Compound & Space group & System & Theory & Result \\
\hline
TiN & Fm-3m & In migration by the vacancy mechanism, on N's site, paired with a vacancy of N & r²SCAN & QTAIM (Bader) net atomic charge of In at the saddle point -0.60 e; m_In at the TS 0 μ_B; V$_{rel}$ (saddle point) 25.4 Å3; nearest indium-nitrogen distance at the transition state 2.33 Å; nearest indium-titanium distance at the transition state 2.35 Å \\
NbB2 & P6/mmm & In migration by the interstitial mechanism & r²SCAN & Bader charge of In in the lowest-energy configuration 0.02 e; In magnetic moment in the lowest-energy configuration 0 μ_B; ground-state relaxation volume 29.4 Å3; d$_{min}$(In-B) in the lowest-energy configuration 2.09 Å; d$_{min}$(In-Nb) in the lowest-energy configuration 2.65 Å \\